Calculated properties

| formula | case | theory | remark | relative energy of the final state (zero: separated neutral site and H2 gas molecule) [eV] |
|---|---|---|---|---|
| regular Hf-O bond in the near-interface region of HfO2 on the (110) surface of GaAs | 1.8 Å into the amorphous HfO2 from interface 1, the upper (110) face of GaAs against HfO2, total charge 0, reaction: Hf-O + H2 → Hf-H + H-O | HISS | one path at one site in one model; the products have a lower arrangement; not checked against measurements | 1.26 |
| non-defective Hf–O linkage near the a-HfO2/a-SiO2 heterointerface (model 2) | 0.9 Å into the amorphous HfO2 from interface 1, total charge 0, reaction: among the atoms of Hf-O + H2, a step that breaks Hf-O and H-H and forms Hf-O, Hf-H, Hf-O and O-H | r2SCAN+rVV10 | one path at one site in one model; may include a change elsewhere in the stack; the end differs between HSE06 and r2SCAN; not checked against measurements | 1.58 |